With SevenNet-l3i5 (machine-learned potential), we obtain for ZnMgGe₂O₆ (space group R3, No. 146) an elastic constant C44 of 47.19 GPa, a Poisson's ratio (Hill average) of 0.309, a longitudinal speed of sound in a polycrystal of 6.887 km/s, a transverse speed of sound in a polycrystal of 3.623 km/s and an elastic Debye temperature of 555.7 K. With MEAM (force field), we obtain for Fe₃Mn (space group R3̄m, No. 166) an elastic constant C44 of 66.72 GPa, a Poisson's ratio (Hill average) of 0.291, a longitudinal speed of sound in a polycrystal of 5.910 km/s, a transverse speed of sound in a polycrystal of 3.208 km/s and an elastic Debye temperature of 467.1 K.